DFT results

| Formula | Symmetry | Method | Enthalpy of formation [eV atom⁻¹] |
|---|---|---|---|
| ordered Cs0.5Na1.5LaRuO6 | P-4m2, #115 | GGA-PBEsol | -1.72 |
| NiNbZrP | P21/m, #11 | r²SCAN | -0.93 |